Calculated properties

## Sr7MgSi4 [P-43m]
PBEsol results
remark: doubtful: the gap is so narrow that the bands may be inverted
hole conductivity effective mass (directional harmonic mean): 0.650 m0

## HgPbSe₂ [#156]
SOGGA11 results
hole conductivity effective mass (directional harmonic mean): 1.059 m0
VRH shear modulus G: 5.27 GPa
VRH-averaged elastic modulus E: 14.72 GPa
stiffness matrix element C11: 36.87 GPa
stiffness matrix element C12: 20.12 GPa

## Ag₂SrSe₂ [#164]
revTPSS results
hole conductivity effective mass (directional harmonic mean): 0.234 m0

## MgZnSi2O6 [I222]
LDA results
hole conductivity effective mass (directional harmonic mean): 2.721 m0

## scandium niobate [#216]
PBEsol results
remark: doubtful
hole conductivity effective mass (directional harmonic mean): 1.816 m0

## Al₂In₂NSb₃ [#38]
HSE06 results
remark: doubtful: the gap is so narrow that the bands may be inverted
hole conductivity effective mass (directional harmonic mean): 0.392 m0

## AgNa₂F₃ [#71]
r²SCAN+D4 results
hole conductivity effective mass (directional harmonic mean): 2.003 m0

## Al6P5As [Pmm2]
r2SCAN results
hole conductivity effective mass (directional harmonic mean): 0.437 m0

## Ca2PtSe [P4/mmm]
r2SCAN results
hole conductivity effective mass (directional harmonic mean): 0.320 m0

## RhScLiAs [#216]
LDA+SOC results
hole conductivity effective mass (directional harmonic mean): 0.315 m0

## AuRbCsSb [#11]
PBEsol results
hole conductivity effective mass (directional harmonic mean): 1.227 m0
VRH shear modulus G: 6.29 GPa
VRH-averaged elastic modulus E: 16.64 GPa
Poisson's ratio (Voigt–Reuss–Hill average): 0.324
isotropic aggregate V_P: 2.036 km s⁻¹

## GaAlCr₂S₆ [#8]
LDA results
remark: doubtful
hole conductivity effective mass (directional harmonic mean): 1.794 m0

## RbCdInI6 [P312]
HLE17 results
remark: doubtful
hole conductivity effective mass (directional harmonic mean): 1.683 m0

## InCsS₂ [#166]
mTASK results
hole conductivity effective mass (directional harmonic mean): 0.830 m0

## Li₈SF₆ [#148]
PBEsol results
remark: doubtful
hole conductivity effective mass (directional harmonic mean): 5.845 m0

## RhAu₂CsCl₆ [#148]
r2SCAN results
remark: doubtful
hole conductivity effective mass (directional harmonic mean): 3.173 m0

## AlGa₃In₂P₆ [#115]
r2SCAN results
hole conductivity effective mass (directional harmonic mean): 0.249 m0

## MgIn2ZnF6 [Fm-3m]
r2SCAN results
hole conductivity effective mass (directional harmonic mean): 1.458 m0

## Zn₂Sr₂Sb₂O [#194]
AM05 results
hole conductivity effective mass (directional harmonic mean): 0.129 m0

## Sc₂BaTe₄ [#66]
r²SCAN+SOC results
hole conductivity effective mass (directional harmonic mean): 1.284 m0

## Sr2ScSbO6 [C2/m]
HSE06 results
remark: doubtful
hole conductivity effective mass (directional harmonic mean): 1.835 m0

## AlIn₂ScO₆ [#12]
PBEsol results
hole conductivity effective mass (directional harmonic mean): 1.228 m0
VRH shear modulus G: 89.04 GPa
VRH-averaged elastic modulus E: 229.1 GPa
Poisson's ratio (Voigt–Reuss–Hill average): 0.287
isotropic aggregate V_P: 7.043 km s⁻¹

## Al₃CuAs₂Se₂ [#115]
r2SCAN results
hole conductivity effective mass (directional harmonic mean): 0.499 m0

## Ga₂Sc₃YN₆ [#10]
WC results
hole conductivity effective mass (directional harmonic mean): 0.290 m0

## BaSr2CaSe3S [Pm]
r2SCAN results
hole conductivity effective mass (directional harmonic mean): 0.495 m0
highest phonon frequency at q = 0 for the cell used in the calculation: 222.5 cm⁻¹
BaSr₂CaSe₄–BaSr₂CaS₄ mixing energy (P2/m endmembers as reference): 11.03 meV per atom

## As₂TlO₄F [#12]
mTASK results
hole conductivity effective mass (directional harmonic mean): 1.023 m0

## BiLi₄Cs₂Sb [#25]
LDA (VWN) results
remark: doubtful
hole conductivity effective mass (directional harmonic mean): 0.252 m0

## MgYNO [P4/mmm]
SCAN results
remark: doubtful
hole conductivity effective mass (directional harmonic mean): 0.364 m0

## InGaSe3 [Cmc21]
r²SCAN+D3(BJ) results
hole conductivity effective mass (directional harmonic mean): 0.632 m0

## Au₂KCs₃AsP [#6]
MS1 results
hole conductivity effective mass (directional harmonic mean): 1.316 m0

## InScN₂ [#156]
WC results
remark: doubtful
hole conductivity effective mass (directional harmonic mean): 0.556 m0

## NaCdI3 [C2/m]
HSE06+D3(BJ) results
remark: doubtful
hole conductivity effective mass (directional harmonic mean): 1.750 m0